Calculated properties

crystal; functional; remark; 0 K thermochemical limit for the reaction [eV]
gas-phase dissociative ionization e⁻ + GaMe2(OiPr) → GaMe2⁺ + OiPr + 2 e⁻; r2SCAN-D4//ωB97X-D3(BJ); not checked against measurements; 9.94
the gas-phase dissociative electron attachment e⁻ + HfI(NMe2) → HfI + NMe2⁻; CCSD(T)//ωB97X-D3(BJ); not checked against measurements; 3.74